Calculated properties

Compound, Space group, Case, Method, net magnetization [Bohr magnetons per atom]
Mn2AlAs3, "P-6m2, No. 187", at 9 GPa, GGA-PBE, 0.00